Simulation summary

Calculations on the (101) surface of sodium thallium oxide NaTlO₂ (space group I4₁/amd) (8.5 Å film) with r2SCAN meta-GGA yield an ionization potential of 4.89 eV.